DFT results

With rVV10, we obtain for a 2D sheet of CoTeMoO6 (P21212) (1 layer) (remark: not the ground state) a net magnetization of 0.33 μB per atom.